As1 Nb1 Zr1 (I4/mmm, #139), +0.8% isotropic strain within the (001) plane | PET-OMAD-S (machine-learned potential) | lowest ω_opt(Γ) (< 0 if imaginary): 95.42 1/cm